Simulation summary

formula, symmetry, method, mean distance from Zr to its 15 nearest neighbours [Å]
hafnium zirconium silicide HfZr7Si4, Amm2, r2SCAN, 3.210